1. CrMnAl₄ (P4/mmm): DFT-r2SCAN colour CIELAB (L*) 75, colour CIELAB (a*) 1, colour CIELAB (b*) -6, colour CIELAB (C*) 6
2. Mg₃V₂Al₁₈ (Fd3̄m): DFT-r2SCAN colour CIELAB (L*) 86, colour CIELAB (a*) -1, colour CIELAB (b*) -2, colour CIELAB (C*) 3
3. YCBr (C2/m): r2SCAN+rVV10 colour CIELAB (L*) 63, colour CIELAB (a*) 4, colour CIELAB (b*) 14, colour CIELAB (C*) 15
4. ScNiIrSi3 (I4/mmm): DFT-r2SCAN colour CIELAB (L*) 74, colour CIELAB (a*) -2, colour CIELAB (b*) 0.00, colour CIELAB (C*) 2
5. TiPd₆Au (P4/mmm): DFT-r2SCAN colour CIELAB (L*) 86, colour CIELAB (a*) 1, colour CIELAB (b*) 1, colour CIELAB (C*) 1
6. Sc₅RhPd₂ (Pbam): DFT-r2SCAN colour CIELAB (L*) 74, colour CIELAB (a*) 5, colour CIELAB (b*) 8, colour CIELAB (C*) 9
7. LaPtCuSn2 (P21/m): DFT-r2SCAN colour CIELAB (L*) 75, colour CIELAB (a*) 1, colour CIELAB (b*) 4, colour CIELAB (C*) 4
8. CaAu₄Zn₂ (I4/mmm): DFT-r2SCAN colour CIELAB (L*) 87, colour CIELAB (a*) 0.00, colour CIELAB (b*) 4, colour CIELAB (C*) 4
9. Pt₂RhSi (C2/m): DFT-r2SCAN colour CIELAB (L*) 80, colour CIELAB (a*) 0.00, colour CIELAB (b*) 1, colour CIELAB (C*) 1
10. TiTa₂Rh₅ (Pbam): DFT-r2SCAN colour CIELAB (L*) 78, colour CIELAB (a*) 3, colour CIELAB (b*) -2, colour CIELAB (C*) 4
11. YMgHg₂ (Fm3̄m): DFT-r2SCAN colour CIELAB (L*) 85, colour CIELAB (a*) -2, colour CIELAB (b*) 6, colour CIELAB (C*) 7
12. TaCoAs (P-62m): DFT-r2SCAN colour CIELAB (L*) 76, colour CIELAB (a*) 0.00, colour CIELAB (b*) 0.00, colour CIELAB (C*) 0.00
13. MnTeS (P3m1): r2SCAN+rVV10 colour CIELAB (L*) 74, colour CIELAB (a*) -2, colour CIELAB (b*) 4, colour CIELAB (C*) 5
14. VPt8 (I4/mmm): DFT-r2SCAN colour CIELAB (L*) 90, colour CIELAB (a*) 0.00, colour CIELAB (b*) 2, colour CIELAB (C*) 2
15. TiRh₅Al₄ (P4/mmm): DFT-r2SCAN colour CIELAB (L*) 74, colour CIELAB (a*) 1, colour CIELAB (b*) 3, colour CIELAB (C*) 3
16. LaIr₂Ge₂ (P4/nmm): DFT-r2SCAN colour CIELAB (L*) 75, colour CIELAB (a*) 1, colour CIELAB (b*) 6, colour CIELAB (C*) 7
17. V₄MnFe₃ (P4/mmm): DFT-r2SCAN colour CIELAB (L*) 74, colour CIELAB (a*) 2, colour CIELAB (b*) -4, colour CIELAB (C*) 4
18. Mg₂RhBi₂ (I4₁/amd): r2SCAN+rVV10 colour CIELAB (L*) 81, colour CIELAB (a*) 0.00, colour CIELAB (b*) 9, colour CIELAB (C*) 9
19. hexagonal Mn₃Ga: DFT-r2SCAN colour CIELAB (L*) 74, colour CIELAB (a*) 3, colour CIELAB (b*) 2, colour CIELAB (C*) 4
20. Pt₃Cu₂Zn₄ (C2/m): DFT-r2SCAN colour CIELAB (L*) 83, colour CIELAB (a*) 2, colour CIELAB (b*) 7, colour CIELAB (C*) 8
21. BaIn₄Ge₂ (P4₂/mnm): DFT-r2SCAN colour CIELAB (L*) 89, colour CIELAB (a*) 0.00, colour CIELAB (b*) 1, colour CIELAB (C*) 1
22. Mg₂RhIr (Cm): DFT-r2SCAN colour CIELAB (L*) 81, colour CIELAB (a*) -2, colour CIELAB (b*) -3, colour CIELAB (C*) 3
23. Rb4NaMg3F12 (Im-3m): DFT-r2SCAN colour CIELAB (L*) 17, colour CIELAB (a*) -1, colour CIELAB (b*) -3, colour CIELAB (C*) 4
24. Y₆Ni₂Rh (Immm): DFT-r2SCAN colour CIELAB (L*) 79, colour CIELAB (a*) -1, colour CIELAB (b*) 4, colour CIELAB (C*) 4
25. HfZr₅Ti₂ (Immm): DFT-r2SCAN colour CIELAB (L*) 81, colour CIELAB (a*) 1, colour CIELAB (b*) 2, colour CIELAB (C*) 2
26. Ti5VC6 (C2/m): DFT-r2SCAN colour CIELAB (L*) 75, colour CIELAB (a*) 1, colour CIELAB (b*) -3, colour CIELAB (C*) 3
27. Ta₄AlC₂As (P6̄m2): DFT-r2SCAN colour CIELAB (L*) 75, colour CIELAB (a*) 1, colour CIELAB (b*) 1, colour CIELAB (C*) 1
28. Sr₄Zn₆F₁₉ (I23): DFT-r2SCAN colour CIELAB (L*) 10, colour CIELAB (a*) -2, colour CIELAB (b*) -14, colour CIELAB (C*) 14
29. Sc₄Co₃Pd (P4/mmm): DFT-r2SCAN colour CIELAB (L*) 72, colour CIELAB (a*) 1, colour CIELAB (b*) -6, colour CIELAB (C*) 6
30. AuZn₃ (Pmmn): DFT-r2SCAN colour CIELAB (L*) 84, colour CIELAB (a*) 0.00, colour CIELAB (b*) -5, colour CIELAB (C*) 5
31. LaMg4Ru (Pmma): DFT-r2SCAN colour CIELAB (L*) 80, colour CIELAB (a*) 0.00, colour CIELAB (b*) 1, colour CIELAB (C*) 1
32. La₂ZnIn (P4/mmm): DFT-r2SCAN colour CIELAB (L*) 83, colour CIELAB (a*) -7, colour CIELAB (b*) 3, colour CIELAB (C*) 8